NiCdTi2O6 (R3), on the lattice of NiZnTi2O6 | PBEsol | magnetic moment: 0.2 Bohr magnetons per atom
AgGaSn (I4mm, #107), +2% (001) biaxial strain, out-of-plane dimension fixed | PBEsol (remark: doubtful) | Fermi-surface average of vF: 10.28 10⁵ m/s | strain energy: 6.806 meV/atom
In4GaSb5 (R3m) | PBE | length of lattice vector a: 4.636 angstrom | length of lattice vector c: 56.78 angstrom | calculated density: 5.364 g/cm3 | mean nearest-neighbour distance: 2.817 angstrom
15R-zinc sulfide | PBE+D4 (remark: doubtful: it includes the strain energy of another functional's geometry) | total energy with respect to the P63mc structure (form 1): -0.19 meV/atom
Cd3Ga2SnO8 (Cm), +2% biaxial strain in the (100) plane | PBE | electron effective mass: 0.13 m0
Sn2CGe (P3m1) | PBEsol | DOS near EF (about ±0.2 eV): 0.204 states/eV per atom
K2BaGeO4 (I-4) | WC | calculated band gap: 2.9 eV
YIn₂AlO₆ (R3, #146) | r²SCAN | calculated band gap: 3.0 eV
HfMoCO (P3m1, #156), fixed HfMoCN cell | LDA | DOS near EF (about ±0.2 eV): 0.410 states/eV per atom | Fermi-surface average of vF: 2.601 10⁵ m/s
HfNbIr₂O₈ (C2/m, #12), uniaxial strain ∥ [001]: -1% | SCAN | DOS near EF (about ±0.4 eV): 0.270 states/eV per atom
TiZrGe (Cmcm) | PBEsol | maximum distance from Ti to its first-shell neighbors: 3.369 angstrom
LaBiAl₂O₆ (P4/mmm, #123) | SevenNet-l3i5 (machine-learned potential) | polycrystalline shear modulus in the Voigt-Reuss-Hill approximation: 110.4 GPa | isotropic Young's modulus in the Voigt–Reuss–Hill (VRH) scheme: 280.9 GPa | c11: 306.1 GPa | c12: 158.1 GPa | c13: 148.9 GPa | c33: 323.5 GPa